Simulation summary

BaSc2B2O7 (Cmcm) by r2SCAN+rVV10 → directional harmonic mean hole mass ⟨1/mh*⟩⁻¹ 2.387 m_0
CsSc5S8 (C2/m) by r²SCAN → directional harmonic mean hole mass ⟨1/mh*⟩⁻¹ 0.632 m_0
Hf2TiGeO8 (Cmmm) by vdW-DF → directional harmonic mean hole mass ⟨1/mh*⟩⁻¹ 1.903 m_0
ordered K2LiAl0.5Ga0.5P2 (I222) by LDA → directional harmonic mean hole mass ⟨1/mh*⟩⁻¹ 1.656 m_0